formula & symmetry & theory & largest site-resolved magnetic moment [μB] & saturation magnetisation μ_0M_s [T] & lowest energy among non-FM spin configurations, referenced to FM [meV per magnetic atom] \\
\hline
K2CoMo3O11 & C2/c & r2SCAN+U & 2.58 & 0.00 & -14 \\